Calculated properties

[SCAN] V2S2SeTe in P3m1, Sc substituting for V (next to 3 Se and 3 Te), 25% Sc: density of states within about 0.4 eV of the Fermi level = 0.388 states/eV per atom, spin polarisation near the Fermi level = -7.63 %, net spin moment of the cell = 3.15 μB, largest spin moment on one atom = 1.108 μB
[r²SCAN+rVV10] trigonal ZrPtS2Se2 in P3m1, No. 156, Cl_S defect (next to 3 Zr), 1 of 8 replaced: density of states within about 0.4 eV of the Fermi level = 0.199 states/eV per atom
[PBE+D3(BJ)] monoclinic HfSn3Se8 (hafnium tin selenide) in P2/m, No. 10: density of states within about 0.4 eV of the Fermi level = 0.153 states/eV per atom
[r²SCAN] A15 triniobium germanide, Ga_Ge defect, 1 of 8 replaced (remark: doubtful: the average over energy may be far from the value at the Fermi level itself, and can even change the other way): density of states within about 0.4 eV of the Fermi level = 1.049 states/eV per atom
[GGA-PBEsol] face-centered cubic titanium, N_i (q = 0) defect, 27-site supercell: density of states within about 0.4 eV of the Fermi level = 1.489 states/eV per atom
[WC] cubic lanthanum hexaboride (LaB6) in Pm-3m, No. 221, C_B defect, 1 of 24 replaced: density of states within about 0.4 eV of the Fermi level = 0.136 states/eV per atom
[LDA] monoclinic TiTaNbC3 (titanium tantalum niobium carbide) in Cm, No. 8, Ta_Ti (q = 0) defect, biaxially strained by +0.75% in the (10-10) plane, cell of 24 atoms: density of states within about 0.4 eV of the Fermi level = 0.323 states/eV per atom
[GGA-PBEsol] orthorhombic Pb2NbTiO6 (lead niobium titanium oxide) in Pmm2, No. 25: density of states within about 0.4 eV of the Fermi level = 0.250 states/eV per atom
[GGA-PBEsol] CdNi3O4 in Pm-3m, neutral Cd vacancy, 32-atom cell: density of states within about 0.4 eV of the Fermi level = 0.941 states/eV per atom, spin polarisation near the Fermi level = -35.96 %, net spin moment of the cell = 19.68 μB, largest spin moment on one atom = 1.299 μB
[TPSS] α-elemental iron, Zn_Fe defect, 12.5% Zn substitution: density of states within about 0.4 eV of the Fermi level = 0.726 states/eV per atom, spin polarisation near the Fermi level = 9.32 %, net spin moment of the cell = 16.17 μB, largest spin moment on one atom = 2.334 μB
[GGA-PBEsol] trigonal Pt2Ga3 intermetallic in P-3m1, No. 164, V_Ga (q = 0) defect (6-fold site), 30-site supercell: density of states within about 0.4 eV of the Fermi level = 0.253 states/eV per atom
[SCAN] hexagonal Ti6GaBSb in P-6, No. 174, V_Ti (q = 0) defect (14-fold site), 27-site supercell: density of states within about 0.4 eV of the Fermi level = 0.905 states/eV per atom
[r²SCAN] triclinic Hf3Zr4N7 (hafnium zirconium nitride) in P-1, No. 2, C_N defect (next to 6 Zr), 1 of 14 replaced: density of states within about 0.4 eV of the Fermi level = 0.298 states/eV per atom
[LDA] monoclinic Nb4C4N in Cm, No. 8: density of states within about 0.4 eV of the Fermi level = 0.321 states/eV per atom
[GGA-PBE] trigonal SnGe3 (tin germanide) in P3m1, No. 156: density of states within about 0.4 eV of the Fermi level = 0.107 states/eV per atom, highest zone-centre vibration of the computed cell = 250.0 cm⁻¹
[PBE+D3(BJ)] hexagonal NbMoSe2S2 in P-6m2, No. 187, Bi_S defect, 12.5% Bi substitution: density of states within about 0.4 eV of the Fermi level = 0.503 states/eV per atom
[r²SCAN+rVV10] orthorhombic Ti2SiGe in Pmmm, No. 47, Ga_Si defect, 12.5% Ga substitution: density of states within about 0.4 eV of the Fermi level = 0.563 states/eV per atom
[GGA-PBE] orthorhombic Fe3Co5 intermetallic in Pmm2, No. 25: density of states within about 0.4 eV of the Fermi level = 0.902 states/eV per atom, spin polarisation near the Fermi level = -64.62 %, largest spin moment on one atom = 2.721 μB
[GGA-PBEsol] monoclinic Zr2TiPtSi4 (zirconium titanium platinum silicide) in Pm, No. 6 (remark: doubtful: the average over energy may be far from the value at the Fermi level itself, and can even change the other way): density of states within about 0.4 eV of the Fermi level = 0.527 states/eV per atom
[GGA-PBE] hexagonal Ti3Co3SiGe2 in P-6, No. 174: density of states within about 0.4 eV of the Fermi level = 0.768 states/eV per atom, spin polarisation near the Fermi level = 3.10 %, largest spin moment on one atom = 0.179 μB, energy of mixing from TiCoGe and TiCoSi in the P31m structure = 3.186 meV/atom
[TPSS] tetragonal MgCdTe2 (magnesium cadmium telluride) in P4/mmm, No. 123: density of states within about 0.4 eV of the Fermi level = 0.173 states/eV per atom
[LDA] Cu2Zn in I4/mmm, neutral N interstitial, 27-atom cell: density of states within about 0.4 eV of the Fermi level = 0.267 states/eV per atom
[LDA] hexagonal TiMoAlC (titanium molybdenum aluminum carbide) in P-6m2, No. 187, V_Ti (q = 0) defect, 32-site supercell: density of states within about 0.4 eV of the Fermi level = 0.513 states/eV per atom
[r²SCAN] tetragonal scandium monoselenide (ScSe) in I4/mmm, No. 139, biaxially strained by -1.6% in the (001) plane: density of states within about 0.4 eV of the Fermi level = 0.585 states/eV per atom